Computed values

compound  space group  theory  result
orthorhombic ScK5O4  Pmmn, #59  r²SCAN + spin-orbit coupling  valence-band spin splitting 0.00 meV; valence-band linear Rashba/Dresselhaus spin-splitting coefficient 0.00 eV Å; spin splitting ΔCB 0.00 meV; conduction-band spin-splitting constant α 0.00 eV Å
trigonal BiCaLiF6  P-31c, #163  r²SCAN + spin-orbit coupling  valence-band spin splitting 0.00 meV; valence-band linear Rashba/Dresselhaus spin-splitting coefficient 0.00 eV Å; spin splitting ΔCB 0.00 meV; conduction-band spin-splitting constant α 0.00 eV Å
CsNaHfBr6  P-31c  r²SCAN + spin-orbit coupling  valence-band spin splitting 0.00 meV; valence-band linear Rashba/Dresselhaus spin-splitting coefficient 0.00 eV Å; spin splitting ΔCB 0.00 meV; conduction-band spin-splitting constant α 0.00 eV Å
monoclinic Zn2TlKCl8  C2/m, #12  r²SCAN + spin-orbit coupling  valence-band spin splitting 0.00 meV; valence-band linear Rashba/Dresselhaus spin-splitting coefficient 0.00 eV Å; spin splitting ΔCB 0.00 meV; conduction-band spin-splitting constant α 0.00 eV Å
orthorhombic ordered BaTe0.25Se0.75  Pmmm, #47  r²SCAN + spin-orbit coupling  valence-band spin splitting 0.00 meV; valence-band linear Rashba/Dresselhaus spin-splitting coefficient 0.00 eV Å; spin splitting ΔCB 0.00 meV; conduction-band spin-splitting constant α 0.00 eV Å
BaYGe4N7  P63mc  r²SCAN + spin-orbit coupling  valence-band spin splitting 0.00 meV; spin splitting ΔCB 0.00 meV
monoclinic ordered Rb0.5K0.25Na0.25I  P2/m, #10  r²SCAN + spin-orbit coupling  valence-band spin splitting 0.00 meV; valence-band linear Rashba/Dresselhaus spin-splitting coefficient 0.00 eV Å; spin splitting ΔCB 0.00 meV; conduction-band spin-splitting constant α 0.00 eV Å
cubic Na6O5AsCl  F-43m, #216  r²SCAN + spin-orbit coupling  valence-band spin splitting 2 meV; spin splitting ΔCB 0.00 meV
monoclinic lanthanum diarsenide  Cc, #9  r²SCAN + spin-orbit coupling  valence-band spin splitting 2 meV; valence-band linear Rashba/Dresselhaus spin-splitting coefficient 0.09 eV Å; spin splitting ΔCB 4 meV; conduction-band spin-splitting constant α 0.11 eV Å
triclinic C8H13Cl2N5O4Zn  P-1, #2  r²SCAN + spin-orbit coupling  valence-band spin splitting 0.00 meV; valence-band linear Rashba/Dresselhaus spin-splitting coefficient 0.00 eV Å; spin splitting ΔCB 0.00 meV; conduction-band spin-splitting constant α 0.00 eV Å
Ba5Sb8S17  C2/c  r²SCAN + spin-orbit coupling  valence-band spin splitting 0.00 meV; valence-band linear Rashba/Dresselhaus spin-splitting coefficient 0.00 eV Å; spin splitting ΔCB 0.00 meV; conduction-band spin-splitting constant α 0.00 eV Å
tetragonal CsHF  I4/mmm, #139  r²SCAN + spin-orbit coupling  valence-band spin splitting 0.00 meV; valence-band linear Rashba/Dresselhaus spin-splitting coefficient 0.00 eV Å; spin splitting ΔCB 0.00 meV; conduction-band spin-splitting constant α 0.00 eV Å
TlAgHgS2  C2/m  r²SCAN + spin-orbit coupling  valence-band spin splitting 0.00 meV; valence-band linear Rashba/Dresselhaus spin-splitting coefficient 0.00 eV Å; spin splitting ΔCB 0.00 meV; conduction-band spin-splitting constant α 0.00 eV Å
ScInS2  P63/mmc  r²SCAN + spin-orbit coupling  valence-band spin splitting 0.00 meV; valence-band linear Rashba/Dresselhaus spin-splitting coefficient 0.00 eV Å; spin splitting ΔCB 0.00 meV; conduction-band spin-splitting constant α 0.00 eV Å
tetragonal ordered K0.25Na0.75H  I4/mmm, #139  r²SCAN + spin-orbit coupling  valence-band spin splitting 0.00 meV; valence-band linear Rashba/Dresselhaus spin-splitting coefficient 0.00 eV Å; spin splitting ΔCB 0.00 meV; conduction-band spin-splitting constant α 0.00 eV Å
monoclinic C10H10Br2Cl6N2Sn  P21/c, #14  r²SCAN + spin-orbit coupling  valence-band spin splitting 0.00 meV; valence-band linear Rashba/Dresselhaus spin-splitting coefficient 0.00 eV Å; spin splitting ΔCB 0.00 meV; conduction-band spin-splitting constant α 0.00 eV Å